DFT results

crystal & space group & theory & remark & hole mass (harmonic mean over directions) [m_e] \\
\hline
Ca2Cd2SbAsI2 & Fmm2 & WC & doubtful & 1.721 \\